DFT results

With HISS, we obtain for a N substitutional on O in hafnia (HfO2) in Pca21, #29 (O site surrounded by 4 Hf atoms averaging 2.18 Å away, m_tot(q = 0) = 1 μB, m_tot(q = -1) = 0 μB, q = 0 not in its ground-state configuration) (remark: from an extrapolated curve; such barriers missed their lab check, and real ones can be far lower) a classical barrier to hole trapping by the defect in charge state -1, from configuration-coordinate curves of 0.19 eV.
With r²SCAN, we obtain for an O atom (bonded to 3 In; 2.98 Å from the defect) at an O vacancy with one H 3.7 Å away (charge -1; as H on metal; the missing O was bonded to 3 In; the metals nearest to the vacant site are In at 1.9 Å, In at 2.0 Å, In at 2.4 Å, In at 2.7 Å and Zn at 4.0 Å) in non-crystalline In-Zn oxide of metal composition In:Zn = 5:1 (remark: such values missed their lab check; a learned potential made the glass; the structure isn't a minimum in HSE06; it may ionize in a larger cell; metals trap two of the electrons, and in HSE06 such forms are almost never as stable as charge +1; the sign means little, as η is near 1) a nuclear quadrupole coupling constant C_Q of ¹⁷O of 4.26 MHz and an asymmetry parameter η of the electric field gradient tensor of 0.98.